Calculated properties

Within r²SCAN+rVV10, Si(110)/Bi4Ge3O12(110) is found to have a work of separation per unit area of 2.15 J/m2, a closest atomic contact across the interface of 1.64 Å and an interface dipole of 1.16 eV.